| compound | space group | system | method | remark | result |
|---|---|---|---|---|---|
| tetragonal Ge2C | I41/amd | (1 1 0) surface, 3.7 Å slab | HISS | - | density of states within about 0.2 eV of the Fermi level 0.294 states/eV per atom |
| trigonal HfTi3C2As2 | P3m1 | (11-20) surface, 8.0 Å slab | r2SCAN meta-GGA | - | density of states within about 0.2 eV of the Fermi level 0.374 states/eV per atom |
| Au3AgZn4 | R-3m | - | DFT (PBEsol) | - | density of states within about 0.2 eV of the Fermi level 0.238 states/eV per atom |
| tetragonal strontium iron boride SrFeB | P4/nmm | (1 0 0) surface, 5.5 Å slab | HSE06 hybrid DFT | - | density of states within about 0.2 eV of the Fermi level 0.309 states/eV per atom; spin polarisation near the Fermi level 37.67 %; largest spin moment on one atom 2.327 μB |
| hexagonal intermetallic NiSn | P6/mmm | (10-11) surface, 11.4 Å slab | HSE06 hybrid DFT | - | density of states within about 0.2 eV of the Fermi level 0.398 states/eV per atom |
| orthorhombic Sc5As4Se | Immm | (0 1 0) surface, 8.1 Å slab | HSE06 hybrid DFT | - | density of states within about 0.2 eV of the Fermi level 0.227 states/eV per atom |
| tetragonal intermetallic MnFe2Ni | P4mm | (1 1 0) surface, 5.2 Å slab | r2SCAN meta-GGA | - | density of states within about 0.2 eV of the Fermi level 0.761 states/eV per atom; spin polarisation near the Fermi level -58.67 %; largest spin moment on one atom 3.955 μB |
| trigonal hafnium titanium bismuth phosphide HfTi3Bi2P2 | P3m1 | - | r2SCAN+D3(BJ)+SOC | - | density of states within about 0.2 eV of the Fermi level 0.350 states/eV per atom |
| Ru2CoAl3 | P4/nmm | (100) surface, 10.4 Å film | DFT (PBEsol) | - | density of states within about 0.2 eV of the Fermi level 0.859 states/eV per atom |
| rhombohedral titanium aluminide (TiAl) | R-3m | - | DFT (PBEsol) | - | density of states within about 0.2 eV of the Fermi level 1.130 states/eV per atom; mean Fermi velocity 3.069 10⁵ m/s |
| tetragonal intermetallic MnFe2Pt | I4/mmm | (1 0 0) surface, 5.4 Å slab | HSE12s | not the ground state | density of states within about 0.2 eV of the Fermi level 0.344 states/eV per atom; spin polarisation near the Fermi level -20.77 %; largest spin moment on one atom 4.442 μB |
| chromium rhodium carbide Cr2Rh2C | - | (10-11)-oriented film, film thickness ~9 Å, plane indexed on the ordered lattice | r2SCAN meta-GGA | doubtful | density of states within about 0.2 eV of the Fermi level 0.842 states/eV per atom; spin polarisation near the Fermi level 8.36 %; largest spin moment on one atom 2.318 μB |
| Nb2PtAl3 | P63/mmc | (10-10) surface, 13.5 Å film | r2SCAN+SOC | - | density of states within about 0.2 eV of the Fermi level 0.467 states/eV per atom |
| tetragonal palladium zinc silicide Pd6ZnSi | I4/mmm | (1 0 0) surface, 4.0 Å slab | r2SCAN meta-GGA | doubtful | density of states within about 0.2 eV of the Fermi level 0.471 states/eV per atom |
| tetragonal intermetallic Zr4RuRh | P4/mmm | - | OFR2 | - | density of states within about 0.2 eV of the Fermi level 0.797 states/eV per atom |
| cubic intermetallic PdZn3 | Pm-3m | (1 1 1) surface, 6.6 Å slab | DFT (PBEsol) | doubtful | density of states within about 0.2 eV of the Fermi level 0.431 states/eV per atom |
| tetragonal intermetallic MnRh5In4 | P4/mmm | (1 0 1) surface, 12.4 Å slab | r2SCAN meta-GGA | - | density of states within about 0.2 eV of the Fermi level 0.424 states/eV per atom; spin polarisation near the Fermi level 11.32 %; largest spin moment on one atom 4.112 μB |
| CaNbBi2O8 | Cmmm | (010) surface, 7.1 Å film | r2SCAN+D3(BJ)-ATM | - | density of states within about 0.2 eV of the Fermi level 0.181 states/eV per atom |
| tetragonal intermetallic MoPt5Cu4 | P4/mmm | - | vdW-DF2 | - | density of states within about 0.2 eV of the Fermi level 0.714 states/eV per atom |
| monoclinic tantalum telluride Ta2Te3 | P21/m | 2D form, 2L | r2SCAN+D3(BJ) | - | density of states within about 0.2 eV of the Fermi level 0.318 states/eV per atom |
| monoclinic copper indium silicide Cu2InSi | P21/m | (0 0 1) surface, 12.5 Å slab | N12 | - | density of states within about 0.2 eV of the Fermi level 0.366 states/eV per atom |
| Ca2Cu3 | - | (10-10) film, about 11 Å thick, with Sr for the outermost Ca | r2SCAN meta-GGA | doubtful | density of states within about 0.2 eV of the Fermi level 0.596 states/eV per atom |
| cubic intermetallic Ba2Sr6Au | Fm-3m | - | r2SCAN meta-GGA | doubtful | density of states within about 0.2 eV of the Fermi level 1.216 states/eV per atom |
| rhombohedral platinum telluride Pt3Te8 | R-3 | (0001) surface, 10.8 Å slab | HSE06 hybrid DFT | - | density of states within about 0.2 eV of the Fermi level 0.323 states/eV per atom |